Na2CN2(010) surface in #12, slab thickness = 19.8 Å | LDA | electron affinity: 1.9 eV
Mg2C3(010) surface in #12, slab thickness = 14.0 Å | GGA-PBEsol | electron affinity: 2.5 eV
perovskite CrScO3(001) surface, slab thickness = 10.0 Å | HSE (remark: not the ground state) | electron affinity: 2.6 eV
ZrSnTe4 in Cmc21, sheet, 2 layers | HSE12 | electron affinity: 3.9 eV
Cd2MgSTe2(010) surface in #44, slab thickness = 6.6 Å | r²SCAN | electron affinity: 3.6 eV
NbScO4(010) surface in #15, slab thickness = 5.2 Å | GGA-PBEsol (remark: doubtful: the cells may differ in a second way, such as a distortion that only some of them made, so their differences needn't come from the stated change) | electron affinity: 3.0 eV
SrSnO3 in R-3c, (11-20) surface, 5.8 Å film | r2SCAN+D3(BJ)-ATM | electron affinity: 3.5 eV
NbPo2H in #160, freestanding sheet, 2 ML | HISS | electron affinity: 3.3 eV
BiScO3(100) surface in #62, slab thickness = 8.8 Å | GGA-PBEsol | electron affinity: 3.4 eV
Ag2GeS2Se in Cmc21, (110) surface, 18.0 Å film | HSE | electron affinity: 4.4 eV
BaPdSbO6 in P312, (11-20) surface, 10.5 Å film | mBEEF | electron affinity: 7.1 eV
Sn2PbS3(11-20) surface in #164, slab thickness = 8.2 Å | r2SCAN+rVV10 | electron affinity: 3.5 eV